We ran DD-r²SCAN on the F–La complex (F_i–La_Zr) in monoclinic zirconium dioxide (space group #14) (charge-state-specific ground-state geometry) (remark: not checked against measurements) and found that its V_rel (q = -2, E_F = VBM) is 18.3 Å³, its relaxation volume (charge state -2, electron reservoir at the CBM) is 17.7 Å³, its gradient of formation energy against tensile biaxial strain, (001) plane, charge -2, p-type limit (E_F at VBM) is -237 meV/% and its ∂E_form/∂ε for [100] uniaxial loading with free lateral relaxation, tensile strain positive, charge -2, Fermi energy at the VBM is -130 meV/%.

When C on O's site next to Ta on Hf's site in HfZrO4 (space group Pc) (an ordered alloy, in its lowest form at each charge) is calculated with r²SCAN (remark: not checked against measurements), the V_rel (q = -3, E_F = VBM) is 10.5 Å³, the relaxation volume (charge state -3, electron reservoir at the CBM) is 4.3 Å³, the gradient of formation energy against tensile biaxial strain, (001) plane, charge -3, p-type limit (E_F at VBM) is -119 meV/% and the ∂E_form/∂ε for [100] uniaxial loading with free lateral relaxation, tensile strain positive, charge -3, Fermi energy at the VBM is 11 meV/%.

We ran DD-r²SCAN on Nb replacing Si in 4H-silicon carbide (charge-state-specific ground-state geometry) (remark: not checked against measurements) and found that its defect relaxation volume for q = 0 is 8.6 Å³, its dE_f/dε for biaxial strain in the (001) plane, tension positive, q = 0 is -292 meV/%, its dE_f/dε for uniaxial stress ∥ [100] (ε > 0 in tension, q = 0, min. over orientations) is -127 meV/% and its dE_f/dε for uniaxial stress ∥ [100] (ε > 0 in tension, q = 0, max. over orientations) is -95 meV/%.

When the H–Hf complex (H_i–Hf_Al) in α-aluminum oxide (charge-state-specific ground-state geometry) is calculated with DD-r²SCAN (remark: not checked against measurements), the V_rel (q = -1, E_F = VBM) is 15.1 Å³ and the relaxation volume (charge state -1, electron reservoir at the CBM) is 7.0 Å³.

We ran r²SCAN on Pt on Si's site next to interstitial Na in diamond cubic Si (space group Fd-3m) (in its lowest form at each charge) (remark: the spin is unsure) and found that its V_rel (q = +1, E_F = VBM) is 13.2 Å³, its relaxation volume (charge state +1, electron reservoir at the CBM) is 10.4 Å³, its minimum dE_f/dε over defect orientations for biaxial tensile strain in the (001) plane, q = +1, E_F at the VBM is -175 meV/%, its maximum dE_f/dε over defect orientations for biaxial tensile strain in the (001) plane, q = +1, E_F at the VBM is 24 meV/%, its minimum ∂E_form/∂ε over orientations, uniaxial tension along [110] with lateral relaxation, charge state +1, Fermi level at E_v is -118 meV/% and its max ∂E_form/∂ε for [110] uniaxial stress, tension positive, maximum taken over orientations, charge state q = +1, ε_F = VBM is 11 meV/%.

When the N–C complex (N_O–C_O) in alpha-quartz silicon dioxide (space group #154) (charge-state-specific ground-state geometry) is calculated with r²SCAN (remark: depends on the cell's size; not checked against measurements), the defect relaxation volume for q = 0 is -13.1 Å³.

When the Be–Mn complex (Be_i–Mn_Ga) in wurtzite gallium(III) nitride (space group #186) (charge-state-specific ground-state geometry) is calculated with DD-r²SCAN (remark: not checked against measurements), the V_rel (q = +1, E_F = VBM) is 8.9 Å³, the relaxation volume (charge state +1, electron reservoir at the CBM) is 15.0 Å³, the gradient of formation energy against tensile biaxial strain, (001) plane, charge +1, p-type limit (E_F at VBM) is -131 meV/%, the minimum ∂E_form/∂ε over orientations, uniaxial tension along [100] with lateral relaxation, charge state +1, Fermi level at E_v is -53 meV/% and the max ∂E_form/∂ε for [100] uniaxial stress, tension positive, maximum taken over orientations, charge state q = +1, ε_F = VBM is -26 meV/%.